Computed values

LiCo3O5 in P-1 was studied in r2SCAN+U, where its maximum on-site magnetic moment equals 2.60 μ_B, its volume magnetization μ_0M equals 0.00 T and its energy change from FM to the most stable non-FM ordering equals -2 meV per magnetic atom.
Within DFT-PBE, EuNi2As2 in I4/mmm is found to have a maximum on-site magnetic moment of 6.68 μ_B, a volume magnetization μ_0M of 0.00 T, a magnitude of the spin polarisation P at the Fermi energy of 0.0 % and an energy change from FM to the most stable non-FM ordering of -14 meV per magnetic atom.